Crystal & Symmetry & expt. & Functional & Result \\
\hline
monoclinic NbLiNaO$_2$ & Cm, monoclinic & - & DFT (PBE) & mass density 3.975 g/cm3; mean nearest-neighbor separation 2.116 Å; unit-cell parameter a 5.075 Å; cell length b 2.947 Å; lattice constant c 8.651 Å; β (conventional cell) 90.09 deg \\
orthorhombic Bi$_2$SnTe$_4$ & Cmme, orthorhombic & Bi2SnTe4 (trigonal, R-3m): density = 7.49 g/cm³ (calculated from lattice parameters) & DFT (PBE) & mass density 6.888 g/cm3; mean nearest-neighbor separation 3.150 Å; unit-cell parameter a 8.965 Å; cell length b 12.59 Å; lattice constant c 8.947 Å \\
tetragonal InYN$_2$ & P4/mmm, tetragonal & - & DFT (PBEsol) & mass density 7.093 g/cm3; mean nearest-neighbor separation 2.385 Å; unit-cell parameter a 3.372 Å; lattice constant c 4.770 Å; ⟨d$_{NN}$⟩ (In site, 6-fold coordination) 2.385 Å \\
NaPd4Sb2 & R-3m & - & DFT (r2SCAN) & mass density 8.243 g/cm3; mean nearest-neighbor separation 2.713 Å; unit-cell parameter a 4.523 Å; lattice constant c 23.61 Å; mean first-shell distance at the Pd site 2.785 Å \\